DFT results

| formula | symmetry | case | functional | result |
|---|---|---|---|---|
| hexagonal NaBa3Os2O9 | P63/mmc | - | r2SCAN | number of electrons in occupied 5p states per Ba atom 5.9; mean energy of the filled barium 5p states measured from the Fermi level -12.18 eV; number of electrons in occupied 5d states per Os atom 5.2; mean energy of the filled osmium 5d states measured from the Fermi level -5.22 eV; number of electrons in occupied 2p states per O atom 5.0; mean energy of the filled oxygen 2p states measured from the Fermi level -3.63 eV |
| monoclinic CaEuBr4 | P2/m | - | r2SCAN+rVV10 | intralayer electron effective mass 0.65 m_0; electron density-of-states effective mass 0.74 m_0; effective density of states in the conduction band at 300 K 1.6e+19 per cm³; energy of the next same-spin conduction band above the lowest conduction band 0.11 eV; exchange splitting between the conduction band minima of the two spin channels 0.31 eV; hole effective mass mh* 27 m_0 |
| orthorhombic LiAc4AgO8 | Cmmm | - | r2SCAN | theoretical SOC-corrected minimum direct gap 0.98 eV |
| rhombohedral RuPt2Sn4 | R-3m | - | r2SCAN | wavelength of the reflectance dip 620 nm; reflectivity at the dip wavelength 49 % |
| cubic Mg6GaO8 | Fm-3m | - | r2SCAN | mean Bader charge on magnesium atoms 1.75 e; mean Bader charge on gallium atoms 1.92 e; mean Bader charge on oxygen atoms -1.55 e |
| monoclinic Tl3Ba2PaS6 | C2/m | - | r2SCAN+rVV10 | number of electrons in occupied 6s states per Tl atom 1.9; thallium 6s band centre (filled states only, valence band top at zero) -3.92 eV; number of electrons in occupied 6p states per Tl atom 0.9; number of electrons in occupied 5p states per Ba atom 6.0; barium 5p band centre (filled states only, valence band top at zero) -12.14 eV; number of electrons in occupied 6d states per Pa atom 2.8 |
| orthorhombic Sb3AsS6 | Cmc21 | - | r2SCAN+rVV10 | me*[100] 0.51 m_0; electron effective mass me* along the c direction 1.0 m_0; b-axis electron effective mass 3.8 m_0 |
| tetragonal Sr2Sn3 | P4/mbm | 119Sn Mössbauer spectrum | r2SCAN | mean isomer shift δ with respect to CaSnO3 or SnO2 2.29 mm/s |